First-principles data

We ran PBEsol (partly with r²SCAN force constants) + T-matrix and Boltzmann transport on the point defect Al_C in zinc blende SiC (charge state +3, 2 unpaired electrons, off-site Al resembling a vacancy-interstitial pair, free-carrier scattering neglected, defect concentration 1 × 10²⁰ cm⁻³) (remark: the same calculation in r2SCAN missed its lab check on dopants that give free carriers; the defect's scattering is probably a little low; leaves out scattering by the defect's spin or reorientation; may not be converged in the phonon mesh; from a small supercell, whose images affect the defect strongly) and found that its lattice thermal conductivity (T = 300 K, boundary mean free path Λ_b = 20 nm) is 24.7 W/mK, its lattice thermal conductivity (T = 300 K, boundary mean free path Λ_b = 100 nm) is 45.9 W/mK and its lattice thermal conductivity (T = 300 K, boundary mean free path Λ_b = 1000 nm) is 69.8 W/mK.
We ran r²SCAN + T-matrix and Boltzmann transport on the point defect P_Al in 2H-AlN (direction-averaged, at a neutral defect density of 1e20 cm^-3) (remark: this method missed its lab check) and found that its lattice thermal conductivity (T = 300 K, boundary mean free path Λ_b = 20 nm) is 27.4 W/mK, its lattice thermal conductivity (T = 300 K, boundary mean free path Λ_b = 100 nm) is 54.9 W/mK and its lattice thermal conductivity (T = 300 K, boundary mean free path Λ_b = 1000 nm) is 87.7 W/mK.
When the point defect Fe_In in ZnInGaO₄ (R3m) (ordered cell, q = +2, 3 unpaired spins, no phonon-electron scattering, isotropic average) is calculated with r²SCAN + T-matrix and Boltzmann transport (remark: this method missed its lab check on dopants that give free carriers; the defect's scattering is probably a little low; leaves out scattering by the defect's spin or reorientation; the change in the bonds probably reaches beyond the atoms calculated; the real, disordered material conducts heat much less well), the k_L (300 K, defect conc. 1e17 cm⁻³) is 24.8 W/mK, the 300 K lattice thermal conductivity at a defect density of 1E18 cm-3 is 24.7 W/mK, the lattice thermal conductivity κ_l (300 K, 1e19 defects/cm³) is 24.0 W/mK, the k_ph (300 K, defect conc. 1e20 cm⁻³) is 20.0 W/mK and the lattice thermal conductivity (LTC) with 1 × 10^21 defects/cm^3 at T = 300 K is 11.3 W/mK.